Simulation summary

With HISS, we obtain for rubidium lutetium scandium sulfide (Rb2LuScS4) in P-3m1 a calculated direct band gap of 4.307 eV.